Computed values

a BaCuBi(110) slab [I4_1md] (8.3 Å film) was studied in r2SCAN meta-GGA, where its mean nearest-neighbour (NN) spacing equals 2.871 Å, its separation of the film's two opposite outermost atomic planes equals 7.064 Å and its shortest interatomic distance d_min equals 2.586 Å. a SrLa3Zn2(101) slab [P4/mmm] (7.2 Å film) was studied in r2SCAN meta-GGA, where its vacuum work function equals 2.90 eV. a BaMo3Se3(0001) slab [P6_3/m] (11.2 Å film) was studied in GGA-PBEsol, where its vacuum work function equals 3.27 eV. Within GGA-PBEsol, a neutral vacant molybdenum site (Va_Mo) in Ta2Mo [I4/mmm] (27-atom cell, Ta-rich) is found to have a defect formation enthalpy ΔHf of 2.64 eV. Magnesium replacing tantalum (Mg_Ta) in TaB2 [P-3m1] (1 in 18) was studied in r2SCAN+SOC, where its electronic density of states near the Fermi level (within about 0.4 eV) equals 0.290 states/eV per atom. La2Pd2Sn [P4/mbm] was studied in r2SCAN meta-GGA, where its cell volume per atom equals 24.8 Å^3/atom. Within HSEsol+SOC, cabriite (Pd2CuSn) is found to have a cell volume per atom of 15.0 Å^3/atom. In the lab, In2O3 (Ia-3) shows an ionisation energy of 8.15 eV. Within GGA-PBEsol, an In2O3(11-20) slab [R-3] (5.5 Å film) is found to have an ionization potential (IP) of 6.60 eV. Aluminum replacing silicon (Al_Si) (4-fold site) in RuPdSi4 [R-3m] (6.25% Al) was studied in r2SCAN+rVV10, where its electronic density of states near the Fermi level (within about 0.4 eV) equals 0.385 states/eV per atom. Within HSE06 hybrid DFT, the (100) surface of Ni3Sb [I4/mmm] (9.2 Å film) is found to have an electronic density of states near the Fermi level (within about 0.2 eV) of 0.591 states/eV per atom. Within GGA-PBEsol, a ScTiPd2(110) slab [P4/mmm] (4.5 Å film) is found to have a vacuum work function of 3.75 eV. a La3IrSn3Ge2(10-10) slab [P-62m] (13.2 Å film) was studied in GGA-PBEsol (remark: doubtful: the cells may differ in a second way, such as a distortion that only some of them made, so their differences needn't come from the stated change), where its electronic density of states near the Fermi level (within about 0.2 eV) equals 0.505 states/eV per atom. an ordered Cd0.6Hg0.4Te(100) slab [Imm2] (9.2 Å film) was studied in vdW-DF3-opt2, where its conduction band minimum below the vacuum level equals 4.34 eV. Within SevenNet-l3i5 (machine-learned potential), the (110) surface of NbCo2Al3 [P4/mmm] (4.0 Å film) is found to have a surface energy σ of 1.94 J/m2. Within HSE06 hybrid DFT, MgPb2Se3 [P-3m1] is found to have a calculated min. direct gap of 0.953 eV. a Mo6Ag(010) slab [Fmmm] (6.6 Å film) was studied in EAM (force field), where its surface energy σ equals 1.91 J/m2. Ruthenium replacing titanium (Ru_Ti) in TiAu4 [C2/m] (1 in 6) was studied in r2SCAN meta-GGA, where its spin polarisation in the vicinity of the Fermi level equals 10.46 %. Within N12, the neutral hydrogen interstitial (H_i) in Ba2Pd6AlB [C2/m] (30-atom cell, from the pure elements) (remark: doubtful: it includes the strain energy of another functional's geometry) is found to have a defect formation enthalpy ΔHf of 0.17 eV. Se substituting for O in ZnO [F-43m] (1 in 16) was studied in r2SCAN meta-GGA, where its lattice parameter along the a axis equals 4.615 Å, its mean distance between the dopant and its 4 nearest neighbours equals 2.344 Å and its ΔV_atom/V_atom equals 4.144 %. Within r2SCAN meta-GGA, Cs3K3H4F2 [C2] (remark: doubtful) is found to have a hole conductivity effective mass (directional harmonic mean) of 1.393 m_e. Within r2SCAN meta-GGA, antimony replacing cobalt (Sb_Co) (12-fold site) in antiperovskite Co4N (1 in 28) is found to have an electronic density of states near the Fermi level (within about 0.4 eV) of 0.775 states/eV per atom, a spin polarisation in the vicinity of the Fermi level of -74.17 %, a total spin magnetic moment of the cell of 43.93 μB and a largest atomic spin magnetic moment of 2.117 μB. Within DFT-LDA, gallium replacing tin (Ga_Sn) (site 2 of 2) in ordered Sn0.375Si0.625 [P-4m2] (1 in 12) is found to have a calculated energy of the lowest unoccupied state relative to the highest occupied state of 0.000 eV. Within HSE06 hybrid DFT, a neutral Cr vacancy in ZnCr2Te4 [Fd-3m] (28-atom cell) is found to have an electronic density of states near the Fermi level (within about 0.4 eV) of 0.234 states/eV per atom, a spin polarisation in the vicinity of the Fermi level of 39.67 %, a total spin magnetic moment of the cell of 18.36 μB and a largest atomic spin magnetic moment of 3.418 μB. Within PBEsol+DMFT, HoFe3C2 [P6/mmm] is found to have a maximum long-time d-shell magnetic moment in the paramagnetic phase of 0.416 μB, a max. d-shell μ_inst of 1.737 μB and a m*/m_band of 1.558.